formula & space group & theory & density of states within about 0.2 eV of the Fermi energy [states/eV per atom] & spin polarisation near the Fermi level [%] & highest spin magnetic moment among all atomic sites [Bohr magnetons] \\
\hline
MnPdNi$_2$ intermetallic & P4mm & r2SCAN & 0.819 & -65.37 & 3.934 \\